DFT results

compound & space group & method & Pt 5d PDOS per atom integrated over occupied states & centroid of the occupied Pt 5d PDOS (EF = 0) [eV] & Ag 4d PDOS per atom integrated over occupied states & centroid of the occupied Ag 4d PDOS (EF = 0) [eV] & P 3p PDOS per atom integrated over occupied states & centroid of the occupied P 3p PDOS (EF = 0) [eV] \\
\hline
Pt5AgP2 & Immm, No. 71 & r2SCAN & 8.9 & -3.90 & 9.8 & -4.27 & 3.4 & -6.31 \\